Calculated properties

Formula; Space group; System; Method; Ionization potential [eV]
NaCl-type NaH; -; (110)-oriented surface, slab thickness = 8.5 Å; r2SCAN meta-GGA; 4.22
Mg2Hg2S3Se; R3m, #160; (11-20)-oriented surface, slab thickness = 4.2 Å; DFT (PBE); 6.04
hexagonal La2O3; P-3m1, #164; (11-20)-oriented surface, slab thickness = 5.9 Å; DFT (PBEsol); 3.74
Mg2ZnO3; P-3m1, #164; (10-10)-oriented surface, slab thickness = 10.4 Å; HSE06 hybrid DFT; 4.91
GeSe2; Pa-3, #205; (110)-oriented surface, slab thickness = 9.6 Å; r2SCAN meta-GGA; 4.68
MgHg2S2Se; P3m1, #156; (11-20)-oriented surface, slab thickness = 8.4 Å; PBE+D3(BJ); 5.74
BP; P-6m2, #187; 2D sheet, layer count 1; LAK; 5.32
3C-SiC; F-43m, #216; (110)-oriented surface, 9.3-Å-thick slab passivated with hydrogen; r2SCAN meta-GGA; 5.29